Ni2PdPt [No. 166], magnetic ordering: ferromagnetic | DFT (PBEsol) | density of states within about 0.4 eV of the Fermi energy: 1.522 states/eV per atom | DOS spin polarization near EF: -43.98 % | max. atomic spin moment ms: 0.753 Bohr magnetons
Sn4PdSr [No. 63] | r2SCAN meta-GGA | density of states within about 0.4 eV of the Fermi energy: 0.433 states/eV per atom
Pb4Ni4Y3 [No. 71] | HSE06 hybrid DFT | density of states within about 0.4 eV of the Fermi energy: 0.449 states/eV per atom
Al9NiRu2Mo4 [No. 99], at the lattice parameters of Ti4Ru2NiAl9 | HSE12s | density of states within about 0.4 eV of the Fermi energy: 0.545 states/eV per atom
SnHgCu2S4 [No. 40] | DFT (PBEsol) | density of states within about 0.4 eV of the Fermi energy: 0.299 states/eV per atom | ΔE relative to the I-42m configuration: 63.01 meV/atom
ordered NiSe1.5S0.5 [No. 8] | BEEF-vdW | density of states within about 0.4 eV of the Fermi energy: 0.483 states/eV per atom
MnTaSe5 [No. 11], under uniaxial strain of +1.5% in the [010] direction, other dimensions fixed | rVV10 (remark: not the ground state) | density of states within about 0.4 eV of the Fermi energy: 0.398 states/eV per atom | DOS spin polarization near EF: 25.71 % | max. atomic spin moment ms: 3.463 Bohr magnetons | strain energy: 1.831 meV/atom | uniaxial tensile stress (negative in compression): 1.695 GPa
FeScSb [No. 186], (11-20)-layered antiferromagnetic order | r2SCAN meta-GGA | density of states within about 0.4 eV of the Fermi energy: 0.556 states/eV per atom | max. atomic spin moment ms: 2.262 Bohr magnetons
Y6As2P3Te [No. 12], at the lattice parameters of La6As2P3Te | HSE06 hybrid DFT | density of states within about 0.4 eV of the Fermi energy: 0.216 states/eV per atom
CmPd3 [Pm-3m], +3% uniaxial strain along [110] | HSE06 hybrid DFT | density of states within about 0.4 eV of the Fermi energy: 0.232 states/eV per atom | max. atomic spin moment ms: 6.800 Bohr magnetons
Ta4VB6 [Cmmm] | DFT (PBEsol) | density of states within about 0.4 eV of the Fermi energy: 0.312 states/eV per atom
Rh2Pt4In7Sn [Pm], +0.8% uniaxial strain along [100] | r2SCAN meta-GGA | density of states within about 0.4 eV of the Fermi energy: 0.472 states/eV per atom | strain energy: 0.109 meV/atom | uniaxial tensile stress (negative in compression): 0.268 GPa
Sn4Ni2Ru5 [No. 156] | r2SCAN meta-GGA | density of states within about 0.4 eV of the Fermi energy: 0.652 states/eV per atom | DOS spin polarization near EF: -3.82 % | max. atomic spin moment ms: 1.656 Bohr magnetons
Cu2Ni3Co3Nb4 [No. 6], +1.6% biaxial strain parallel to (001), zero out-of-plane strain | r2SCAN+SOC | density of states within about 0.4 eV of the Fermi energy: 1.230 states/eV per atom
Ag3Sr [No. 62] | DFT-LDA | density of states within about 0.4 eV of the Fermi energy: 0.389 states/eV per atom | relative energy E_rel (reference: R-3m structure): -52.53 meV/atom
Fe13Sn3 [Pm-3m] | r2SCAN meta-GGA | density of states within about 0.4 eV of the Fermi energy: 0.584 states/eV per atom | DOS spin polarization near EF: -43.14 % | max. atomic spin moment ms: 2.893 Bohr magnetons
Zr5Ge3 [P63/mcm], +2% biaxial strain in the (0001) plane | MS1 | density of states within about 0.4 eV of the Fermi energy: 0.497 states/eV per atom
Sc8Fe3RuPd4 [I4/mmm] | r2SCAN meta-GGA | density of states within about 0.4 eV of the Fermi energy: 0.326 states/eV per atom
Ti2VSi3C6 [No. 156], under uniaxial strain of -2% in the [11-20] direction | DFT-LDA | density of states within about 0.4 eV of the Fermi energy: 0.302 states/eV per atom
CrGeO4 [P-421m], on the lattice of MoGeO4 | r2SCAN meta-GGA | density of states within about 0.4 eV of the Fermi energy: 0.221 states/eV per atom | DOS spin polarization near EF: 97.55 % | max. atomic spin moment ms: 2.312 Bohr magnetons
Zr12Cu3Ni [I4/mmm] | HSE12s | density of states within about 0.4 eV of the Fermi energy: 0.741 states/eV per atom
Ga12Ti [No. 204] | HSE06 hybrid DFT | density of states within about 0.4 eV of the Fermi energy: 0.384 states/eV per atom
Hg2Ba [No. 74] | r2SCAN meta-GGA | density of states within about 0.4 eV of the Fermi energy: 0.665 states/eV per atom
Sn6Cu3Ag2Pd [No. 156] | SCAN+rVV10 | density of states within about 0.4 eV of the Fermi energy: 0.346 states/eV per atom